When P on Se's site in BiIn2Se4 in P4/nnc (in the growth that favours it most) is calculated with r²SCAN+rVV10 with HSE06 band edges (remark: further charges may be stable), the defect formation energy at mid-gap is 0.76 eV.

When a self-localized hole in Ba3SrO4 in #65 is calculated with r2SCAN meta-GGA, the self-trapping energy is 0.04 eV, the energy level above the valence band maximum is 1.45 eV and the lattice deformation energy is 1.41 eV.

We ran r2SCAN meta-GGA on the (101) surface plane of tetragonal strontium bismuth tantalate (terminated by half a plane of O over Sr, from the bulk band edges) and found that its VBM depth below vacuum is 4.92 eV.

We ran r²SCAN with HSE06 band edges on a Sc substitutional on Be (ScBe) in BeCN2 in #122 and found that its number of unpaired spins in charge state +1 is 0.00, its number of unpaired spins in charge state -1 is 0.00, its number of unpaired spins in charge state -2 is 1 and its number of unpaired spins in charge state -3 is 0.00.

When a neutral vacant Au site (VAu) in Zr2Au in #139 (gold-rich environment) is calculated with r2SCAN meta-GGA, the defect formation enthalpy ΔHf is 2.06 eV.

We ran r2SCAN meta-GGA on the (001) surface plane of SrAgSF in #129 (terminated by half a plane of Ag over S, from the bulk band edges) and found that its conduction band minimum below the vacuum level is 3.64 eV.

We ran DD-RSH-CAM on a Nb substitutional on Mo (NbMo) in triclinic silver dimolybdate (lattice site 2i, frac. coords [0.24, 0.73, 0.04]) and found that its trap level Et − Ev (+/0) is 0.99 eV, its trap depth Ec − Et (+/0) is 3.08 eV, its trap level Et − Ev (0/-) is 1.21 eV and its trap depth Ec − Et (0/-) is 2.85 eV.

We ran r²SCAN+rVV10 on the (001) surface plane of silver cyanate in #11 (terminated by O over C and N) and found that its outward relaxation of surface O atoms relative to the slab center is -0.05 Å.

When a Mg substitutional on In (MgIn) in Sr3InRhO6 in #167 is calculated with r²SCAN with HSE06 band edges (remark: further charges may be stable), the number of unpaired spins in charge state 0 is 1 and the number of unpaired spins in charge state -1 is 0.00.

We ran r²SCAN+rVV10 with HSE06 band edges on a vacant S site (VS) in Sr3Te2S in #139 (remark: further charges may be stable) and found that its emission FWHM at room temperature for electron capture in charge state +2 is 0.37 eV.

When Ge vacancy in chalcopyrite ZnGeAs2 in I-42d is calculated with r²SCAN with HSE06 band edges, the number of unpaired spins in charge state 0 is 0.00, the number of unpaired spins in charge state -2 is 0.00 and the number of unpaired spins in charge state -3 is 1.

When a neutral vacant Co site (VCo) in CoNb3S6 in #182 (cobalt-rich environment) is calculated with r2SCAN meta-GGA, the defect formation enthalpy ΔHf is 1.09 eV.